[RPBE//rev-vdW-DF2] decomposition of the RuF adsorbate to Ru and F adatoms on ruthenium (0001): activation energy from the adsorbed reactant = 1.28 eV
[rev-vdW-DF2] reaction MoCp(CO)* → Mo(Cp)* + CO* on Mo(321) (remark: this method missed its lab check; the barrier may be far too high, as the path may not begin at the reactant's lowest pose): activation energy from the adsorbed reactant = 0.77 eV